DFT results

| Compound | System | Functional | Remark | Result |
|---|---|---|---|---|
| amorphous mixed oxide of indium, gallium and zinc in the atomic proportions 1:3:2 | O atom (bonded to 1 In and 2 Ga; 3.41 Å from the defect) at interstitial H (charge -1; as a hydroxyl; nearest metals Ga at 2.4 Å, Ga at 2.7 Å, Ga at 2.7 Å, In at 2.7 Å and In at 2.8 Å) | HSE06 on r²SCAN geometries | such values missed their lab check; a learned potential made the glass; metals trap two of the electrons, and in HSE06 such forms are almost never as stable as charge +1 | quadrupole coupling C_Q of ¹⁷O 4.76 MHz |
| a-In-Ga-O (cation ratio In:Ga = 1:5) | O atom (bonded to 3 Ga at 1.79 to 1.98 Å), defect-free, melt-quenched sample 5 | HSE06 on r²SCAN geometries | such values missed their lab check; a learned potential made the glass; the sign means little, as η is near 1 | quadrupole coupling C_Q of ¹⁷O 4.27 MHz |
| a-Ga-Zn-O (cation ratio Ga:Zn = 5:1) | O atom (bonded to 2 Ga and 1 Zn; 2.49 Å from the defect) at an O vacancy holding one H (charge -1; as H on metal; the missing O was bonded to 3 Ga; nearest metals Ga at 1.5 Å, Ga at 1.5 Å, Ga at 1.8 Å, Ga at 3.3 Å and Ga at 3.5 Å) | DFT (r2SCAN) | such values missed their lab check; a learned potential made the glass; metals trap two of the electrons | quadrupole coupling C_Q of ¹⁷O 6.06 MHz; field-gradient asymmetry η 0.56 |
| a-In-Zn-O (cation ratio In:Zn = 1:2) | O atom (bonded to 1 In and 3 Zn; 3.42 Å from the defect) at an O vacancy holding one H (charge +1; as H on metal; the missing O was bonded to 2 In and 2 Zn; nearest metals Zn at 1.9 Å, In at 2.3 Å, Zn at 2.6 Å, In at 2.7 Å and Zn at 3.1 Å) | HSE06 on r²SCAN geometries | such values missed their lab check; a learned potential made the glass | quadrupole coupling C_Q of ¹⁷O -1.11 MHz |
| a-Ga-Zn-O (cation ratio Ga:Zn = 2:1) | O atom (bonded to 3 Ga and 1 Zn; 2.93 Å from the defect) at an O vacancy (charge +2; the missing O was bonded to 3 Ga; nearest metals Ga at 2.3 Å, Ga at 2.4 Å, Ga at 2.7 Å, Zn at 2.9 Å and Ga at 3.1 Å) | LAK on r²SCAN geometries | such values missed their lab check; a learned potential made the glass; includes a lasting rearrangement of the glass | quadrupole coupling C_Q of ¹⁷O 4.24 MHz |
| a-In-Ga-O (cation ratio In:Ga = 1:2) | O atom (bonded to 1 In and 2 Ga; 2.69 Å from the defect) (the lower in coupling of 2 such) at an O vacancy holding one H (charge +1; as H on metal; the missing O was bonded to 3 Ga; nearest metals Ga at 1.9 Å, Ga at 2.3 Å, Ga at 2.7 Å, Ga at 2.9 Å and Ga at 2.9 Å) | DFT (r2SCAN) | such values missed their lab check; a learned potential made the glass | quadrupole coupling C_Q of ¹⁷O 3.29 MHz; field-gradient asymmetry η 0.71 |
| amorphous mixed oxide of indium, gallium and zinc in the atomic proportions 1:4:1 | O atom (bonded to 1 In and 2 Ga; 3.40 Å from the defect) at an O vacancy (charge +2; the missing O was bonded to 2 Ga and 1 Zn; nearest metals Ga at 1.6 Å, Ga at 2.4 Å, Zn at 2.7 Å, Ga at 3.0 Å and Ga at 3.5 Å) | LAK on r²SCAN geometries | such values missed their lab check; a learned potential made the glass; includes a lasting rearrangement of the glass | quadrupole coupling C_Q of ¹⁷O 2.84 MHz |
| amorphous mixed oxide of indium, gallium and zinc in the atomic proportions 2:1:2 | O atom (bonded to 1 In, 2 Ga and 1 Zn; 2.82 Å from the defect) at an O vacancy (charge +2; the missing O was bonded to 2 In and 1 Zn; nearest metals In at 2.3 Å, Zn at 2.6 Å, Zn at 2.8 Å, In at 2.9 Å and Zn at 3.2 Å) | HSE06 on r²SCAN geometries | such values missed their lab check; a learned potential made the glass | quadrupole coupling C_Q of ¹⁷O 2.16 MHz |
| a-Ga-Zn-O (cation ratio Ga:Zn = 1:1) | O atom (bonded to 3 Ga at 1.87 to 2.07 Å), defect-free, melt-quenched sample 4 | HSE06 on r²SCAN geometries | such values missed their lab check; a learned potential made the glass | quadrupole coupling C_Q of ¹⁷O 5.22 MHz |
| amorphous In-Ga-Zn oxide (In:Ga:Zn = 2:1:3) | O atom (bonded to 2 In and 2 Zn at 2.03 to 2.32 Å), defect-free, quenched sample 6 | HSE06 on r²SCAN geometries | such values missed their lab check; a learned potential made the glass | quadrupole coupling C_Q of ¹⁷O -2.71 MHz |
| amorphous In2O3 | O atom (bonded to 4 In; 3.25 Å from the defect) at an O vacancy holding two H (charge +2; as one H on metal and a hydroxyl; the missing O was bonded to 3 In; nearest metals In at 2.2 Å, In at 2.3 Å, In at 2.4 Å, In at 3.2 Å and In at 3.2 Å) | LAK on r²SCAN geometries | such values missed their lab check; a learned potential made the glass | quadrupole coupling C_Q of ¹⁷O -2.77 MHz |
| amorphous In-Ga-Zn oxide (In:Ga:Zn = 2:1:1) | O atom (bonded to 2 In and 2 Ga; 2.57 Å from the defect) at an O vacancy with one H 2.1 Å away (charge -1; as H on metal; the missing O was bonded to 2 Ga and 1 Zn; the metals nearest to the vacant site are Ga at 1.6 Å, Zn at 1.9 Å, Ga at 1.9 Å, Ga at 2.7 Å and Zn at 3.4 Å) | DFT (r2SCAN) | such values missed their lab check; a learned potential made the glass; it may ionize in a larger cell; metals trap two of the electrons, and in HSE06 such forms are almost never as stable as charge +1 | quadrupole coupling C_Q of ¹⁷O -2.31 MHz; field-gradient asymmetry η 0.46 |
| amorphous In-Ga-Zn oxide (In:Ga:Zn = 4:2:3) | O atom (neighbours Ga at 1.90 Å (which has 4 O), Zn at 2.06 Å (4 O), In at 2.10 Å (4 O), In at 2.29 Å (5 O); 2.2 Å from the defect) at an O vacancy (charge +2; the missing O was bonded to 2 In, 1 Ga and 1 Zn; nearest metals In at 2.1 Å, Zn at 2.3 Å, Ga at 2.5 Å, In at 2.7 Å and In at 3.4 Å) | LAK on r²SCAN geometries | such values missed their lab check; a learned potential made the glass | quadrupole coupling C_Q of ¹⁷O 1.82 MHz; field-gradient asymmetry η 0.34 |
| amorphous mixed oxide of indium, gallium and zinc in the atomic proportions 3:2:1 | O atom (bonded to 3 In and 1 Ga; 2.96 Å from the defect) at an O vacancy holding one H (charge -1; as H on metal; the missing O was bonded to 1 In, 1 Ga and 1 Zn; nearest metals In at 1.7 Å, Ga at 1.8 Å, Ga at 2.7 Å, Ga at 3.1 Å and In at 3.7 Å) | LAK on r²SCAN geometries | such values missed their lab check; a learned potential made the glass; metals trap two of the electrons, and in HSE06 such forms are almost never as stable as charge +1; includes a lasting rearrangement of the glass | quadrupole coupling C_Q of ¹⁷O -2.26 MHz |
| a-In-Zn-O (cation ratio In:Zn = 5:1) | O atom (of a hydroxyl; neighbours In at 2.24 Å (which has 6 O), In at 2.42 Å (5 O), In at 2.51 Å (5 O); H at 0.971 Å; 0.97 Å from the defect) at an O vacancy holding two H (charge +2; as one H on metal and a hydroxyl; the missing O was bonded to 3 In; nearest metals In at 2.0 Å, In at 2.3 Å, In at 2.7 Å, Zn at 2.8 Å and In at 3.5 Å) | HSE06 on r²SCAN geometries | such values missed their lab check; a learned potential made the glass | quadrupole coupling C_Q of ¹⁷O -6.05 MHz; field-gradient asymmetry η 0.60 |
| amorphous mixed oxide of indium, gallium and zinc in the atomic proportions 2:3:1 | O atom (of a hydroxyl; neighbours Ga at 1.83 Å (which has 4 O), In at 2.15 Å (6 O); H at 1.043 Å; 1.04 Å from the defect) at interstitial H (charge -1; as a hydroxyl; nearest metals Ga at 2.4 Å, Ga at 2.5 Å, In at 2.6 Å, Ga at 2.8 Å and In at 3.2 Å) | LAK on r²SCAN geometries | such values missed their lab check; a learned potential made the glass; the structure isn't a minimum in HSE06; metals trap two of the electrons, and in HSE06 such forms are almost never as stable as charge +1 | quadrupole coupling C_Q of ¹⁷O 6.22 MHz; field-gradient asymmetry η 0.24 |
| amorphous In-Zn oxide (In:Zn = 1:1) | O atom (bonded to 3 In and 1 Zn; 3.96 Å from the defect) at interstitial H (charge +1; as a hydroxyl; nearest metals In at 2.6 Å, In at 2.7 Å, In at 2.7 Å, In at 2.8 Å and In at 2.9 Å) | LAK on r²SCAN geometries | such values missed their lab check; a learned potential made the glass | quadrupole coupling C_Q of ¹⁷O -2.35 MHz |
| a-In-Ga-O (cation ratio In:Ga = 2:1) | O atom (bonded to 2 In and 1 Ga; to 3 In and 1 Ga without the defect; 3.56 Å from the defect) at interstitial H (charge -1; as a hydroxyl; nearest metals Ga at 2.4 Å, In at 2.5 Å, In at 2.6 Å, In at 2.6 Å and In at 2.9 Å) | LAK on r²SCAN geometries | such values missed their lab check; a learned potential made the glass; it may ionize in a larger cell; metals trap two of the electrons, and in HSE06 such forms are almost never as stable as charge +1 | quadrupole coupling C_Q of ¹⁷O 3.97 MHz |
| a-In-Zn-O (cation ratio In:Zn = 2:1) | O atom (bonded to 2 In and 1 Zn; to 3 In without the defect; 2.48 Å from the defect) at an O vacancy (charge +2; the missing O was bonded to 2 In and 2 Zn; nearest metals Zn at 2.0 Å, In at 2.2 Å, Zn at 2.3 Å, In at 2.4 Å and In at 3.6 Å) | LAK on r²SCAN geometries | such values missed their lab check; a learned potential made the glass; includes a lasting rearrangement of the glass | quadrupole coupling C_Q of ¹⁷O -3.72 MHz |
| amorphous Ga2O3 | O atom (bonded to 3 Ga; 3.98 Å from the defect) at interstitial H (charge -1; as H on metal; nearest metals Ga at 1.5 Å, Ga at 2.4 Å, Ga at 3.1 Å, Ga at 3.2 Å and Ga at 3.3 Å) | DFT (r2SCAN) | such values missed their lab check; a learned potential made the glass; usually not the lowest form at this charge | quadrupole coupling C_Q of ¹⁷O 5.56 MHz; field-gradient asymmetry η 0.48 |
| amorphous In-Ga oxide (In:Ga = 3:1) | O atom (bonded to 2 In and 2 Ga at 1.96 to 2.26 Å), defect-free, quenched sample 5 | HSE06 on r²SCAN geometries | such values missed their lab check; a learned potential made the glass; the sign means little, as η is near 1 | quadrupole coupling C_Q of ¹⁷O -2.80 MHz |
| a-In-Ga-O (cation ratio In:Ga = 1:1) | O atom (bonded to 2 In and 1 Ga at 1.86 to 2.18 Å), defect-free, melt-quenched sample 8 | DFT (r2SCAN) | such values missed their lab check; a learned potential made the glass | quadrupole coupling C_Q of ¹⁷O 5.41 MHz; field-gradient asymmetry η 0.36 |
| amorphous mixed oxide of indium, gallium and zinc in the atomic proportions 5:1:3 | O atom (bonded to 1 In, 1 Ga and 1 Zn; 3.93 Å from the defect) at interstitial H (charge -1; as H on metal; nearest metals Zn at 1.7 Å, In at 1.9 Å, Zn at 2.6 Å, In at 3.2 Å and In at 3.3 Å) | HSE06 on r²SCAN geometries | such values missed their lab check; a learned potential made the glass; usually not the lowest form at this charge; includes a lasting rearrangement of the glass | quadrupole coupling C_Q of ¹⁷O 4.63 MHz |
| a-In-Zn-O (cation ratio In:Zn = 1:3) | O atom (of a hydroxyl; neighbours Zn at 1.94 Å (which has 4 O), Zn at 2.14 Å (5 O), In at 2.45 Å (4 O); H at 0.977 Å; 0.98 Å from the defect) at interstitial H (charge -1; as a hydroxyl; nearest metals Zn at 2.4 Å, Zn at 2.9 Å, In at 2.9 Å, Zn at 2.9 Å and In at 3.0 Å) | DFT (r2SCAN) | such values missed their lab check; a learned potential made the glass; it may ionize in a larger cell; metals trap two of the electrons, and in HSE06 such forms are almost never as stable as charge +1; includes a lasting rearrangement of the glass | quadrupole coupling C_Q of ¹⁷O -5.81 MHz; field-gradient asymmetry η 0.31 |
| amorphous InGaZnO4 generated with a cooling rate of 270 K/ps | O atom (bonded to 2 In and 1 Ga; to 2 In, 1 Ga and 1 Zn without the defect; 3.87 Å from the defect) at interstitial H (charge +1; as a hydroxyl; nearest metals Zn at 2.6 Å, In at 2.6 Å, In at 2.7 Å, Zn at 2.9 Å and Ga at 3.2 Å) | DFT (r2SCAN) | such values missed their lab check; a learned potential made the glass; includes a lasting rearrangement of the glass | quadrupole coupling C_Q of ¹⁷O 4.16 MHz; field-gradient asymmetry η 0.32 |
| amorphous mixed oxide of indium, gallium and zinc in the atomic proportions 3:1:2 | O atom (bonded to 1 In, 1 Ga and 2 Zn; 3.93 Å from the defect) at interstitial H (charge -1; as a hydroxyl; nearest metals Ga at 2.4 Å, Ga at 2.5 Å, In at 2.6 Å, In at 2.7 Å and Zn at 3.2 Å) | LAK on r²SCAN geometries | such values missed their lab check; a learned potential made the glass; it may ionize in a larger cell; metals trap two of the electrons, and in HSE06 such forms are almost never as stable as charge +1 | quadrupole coupling C_Q of ¹⁷O -4.31 MHz |
| amorphous mixed oxide of indium, gallium and zinc in the atomic proportions 10:1:1 | O atom (of a hydroxyl; neighbours In at 2.14 Å (which has 6 O), In at 2.20 Å (5 O), In at 2.39 Å (6 O); H at 0.974 Å; 0.97 Å from the defect) at an O vacancy holding two H (charge +2; as one H on metal and a hydroxyl; the missing O was bonded to 2 In and 1 Ga; nearest metals Ga at 1.8 Å, In at 2.0 Å, In at 2.3 Å, In at 3.2 Å and In at 3.5 Å) | DFT (r2SCAN) | such values missed their lab check; a learned potential made the glass | quadrupole coupling C_Q of ¹⁷O -6.09 MHz; field-gradient asymmetry η 0.60 |
| amorphous mixed oxide of indium, gallium and zinc in the atomic proportions 1:3:6 | O atom (bonded to 1 In, 1 Ga and 2 Zn; 2.71 Å from the defect) at interstitial H (charge -1; as H on metal; nearest metals Ga at 1.6 Å, Ga at 2.0 Å, Ga at 2.9 Å, In at 3.0 Å and Zn at 3.3 Å) | HSE06 on r²SCAN geometries | such values missed their lab check; a learned potential made the glass; usually not the lowest form at this charge | quadrupole coupling C_Q of ¹⁷O 2.88 MHz |
| amorphous mixed oxide of indium, gallium and zinc in the atomic proportions 1:1:2 | O atom (bonded to 1 In, 1 Ga and 1 Zn; 3.27 Å from the defect) at an O vacancy (charge 0; the missing O was bonded to 1 Ga and 2 Zn; nearest metals Zn at 1.6 Å, Ga at 1.6 Å, Zn at 2.1 Å, Zn at 3.3 Å and Ga at 3.3 Å) | HSE06 on r²SCAN geometries | such values missed their lab check; a learned potential made the glass; includes a lasting rearrangement of the glass | quadrupole coupling C_Q of ¹⁷O 5.51 MHz |